DFT results

BaMg₅Sb₄ (P3̄m1); r²SCAN+rVV10; rms displacement along one axis at 298 K (Ba) 0.106 Å; rms displacement along one axis at 298 K (Mg) 0.129 Å; rms displacement along one axis at 298 K (Sb) 0.107 Å
LaCuTeS (P21/c); r2SCAN meta-GGA; rms displacement along one axis at 298 K (La) 0.090 Å; rms displacement along one axis at 298 K (Cu) 0.118 Å; rms displacement along one axis at 298 K (Te) 0.092 Å; rms displacement along one axis at 298 K (S) 0.090 Å